Al₃As₂GaP₂ (Pm), neutral vacant gallium site, 32-atom cell by DFT-r2SCAN → mean outward displacement of first-shell atoms from the defect site 0.026 Å, largest displacement magnitude among host-lattice atoms 0.090 Å
AlIn₃O₈Zn₂ (R3̄m), neutral aluminum-on-indium antisite defect, 28-atom cell by DFT-r2SCAN → mean outward displacement of first-shell atoms from the defect site -0.184 Å, largest displacement magnitude among host-lattice atoms 0.194 Å